Computed values

An O atom (bonded to 1 In, 1 Ga and 1 Zn; 2.97 Å from the defect) at interstitial H (charge +1; as a hydroxyl; nearest metals Zn at 2.5 Å, Ga at 2.6 Å, In at 2.6 Å, Zn at 2.9 Å and In at 3.1 Å) in amorphous InGaZnO<sub>4</sub> quenched at 270 K/ps was studied in r2SCAN (remark: not checked against measurements; a learned potential made the glass; without the cell's charged background, about 0.2 eV higher per unit of positive charge; with the core hole its sign may differ), where its O 1s binding energy shift without final-state effects, relative to the O average in the defect-free film equals -0.36 eV and its initial-state O 1s core-level shift (CLS) from the same atom's binding energy in the pristine structure equals 0.10 eV.
The etch step (*O)Si(OH)3 + H2O(g) → *OH + Si(OH)4(g) (H2O breaking the last Si-O back bond; once the site has reacted with 2 H2O) on amorphous SiO2 with 4.1 OH per nm² (at the Si that starts bonded to O at 1.61, O at 1.61, O at 1.63 and O at 1.65 Å, whose 1.63 Å bond breaks, 1.45 nm² cell) was studied in HSE06-D3(BJ)//r2SCAN+rVV10 (remark: not checked against measurements; one patch of a glass that a learned potential made; one site of one small amorphous model; the surface is metastable, as it has a lower form), where its adsorption energy of the pre-reaction complex (negative if exothermic) equals -0.67 eV, its ΔE (separated reactants → separated products) equals 0.98 eV, its energy of reaction for the most favourable site examined, with reactants and products at infinite separation equals 0.75 eV and its E(adsorbed products) − E(separated reactants) equals -0.44 eV.
Within ωB97M-V//ωB97X-D3(BJ), the gas-phase ion-pair formation e⁻ + Sc(OH) → Sc⁺ + OH⁻ + e⁻ (remark: not checked against measurements; spin-contaminated) is found to have a 0 K thermochemical limit for the reaction of 9.60 eV.
Within r2SCAN on r2SCAN+rVV10 geometries, a C atom (bonded to 3 H and C) of intact adsorbed butanal on Mo(110)-(2×1)-O (θ = 1/2, 3-fold hollow sites) (coverage 0.89 per nm²) (remark: the hole is probably overscreened in this small cell) is found to have a Bader charge on C in the core-hole state, including the charge of the hole of -1.09 e and an adsorbate Bader electron gain in the core-hole state (overstates charge transfer) of 0.31.
Mo(C6H6)2 adsorbed on β-Si3N4(0001) with 6.0 NH2 and 6.0 NH per nm² (coverage 0.67 per nm², intact) was studied in ωB97M-V//r2SCAN+rVV10 (remark: not checked against measurements), where its E<sub>ads</sub> (negative for stable adsorption) equals -0.67 eV.
Within RPBE on rescaled rev-vdW-DF2 geometries, a layer of atomic O on the Si-terminated Mo3Si(110) surface (4.4 O atoms/nm²) (remark: the same calculation in rev-vdW-DF2 missed its lab check on pure metals) is found to have a mean adsorption energy per O atom (O taken from gaseous H2O minus H2, negative if exothermic) of -0.43 eV.
interstitial oxygen in amorphous In<sub>2</sub>O<sub>3</sub> (charge -2, as an oxide ion, with O bonded to In at 2.15 Å, In at 2.16 Å, In at 2.19 Å, In at 2.25 Å) was studied in r2SCAN (remark: a learned potential made the glass), where its highest harmonic LVM wavenumber of the defect in a rigid host equals 490 cm⁻¹ and its Bader effective charge of that O equals -1.30 e.
the gas-phase ion-pair formation e⁻ + ZnBrI → ZnBr⁺ + I⁻ + e⁻ was studied in B2GP-PLYP-D3(BJ)//ωB97X-D3(BJ) (remark: not checked against measurements), where its 0 K thermochemical limit for the reaction equals 8.95 eV.
The Si<sub>Zn</sub> defect in ZnTe (zinc telluride) (with the pure elements as reservoirs) was studied in r2SCAN+rVV10 with HSE06 band edges (remark: not checked against measurements), where its energy of defect formation with the Fermi level at the gap centre equals 2.78 eV and its favoured charge state with the Fermi energy at the middle of the band gap equals 0.00 e.
Within RPBE//r2SCAN+rVV10, the reaction YCl3* → Y vacancy + YCl3(g) at a top Y atom (originally bonded to 8 F) on (010) YF<sub>3</sub> surface (1.66 nm² cell) (remark: not checked against measurements) is found to have a desorption energy of the volatile etch product of 2.78 eV.
Within scalar-relativistic LDA, an isolated pair of neutral Mn and Ni atoms (lowest electronic state found, relative to the separate atoms) (remark: not checked against measurements) is found to have an E<sub>int</sub> at R = 1.2 Å of 20.11 eV, an E<sub>int</sub> at R = 1.3 Å of 10.81 eV, an E<sub>int</sub> at R = 1.4 Å of 4.932 eV, an E<sub>int</sub> at R = 1.5 Å of 1.257 eV, an E<sub>int</sub> at R = 1.6 Å of -0.962 eV and an E<sub>int</sub> at R = 1.8 Å of -2.976 eV.
B-substituted wurtzite AlN (4.17% cation-site substitution) ((0001) film at 0% biaxial strain, one quasi-random Al46B2N48 cell) was studied in r2SCAN (remark: not checked against measurements), where its static dielectric constant in the c-plane, strain-clamped equals 8.01 and its ε<sub>∥</sub>(0) for E ∥ c at fixed strain equals 9.35.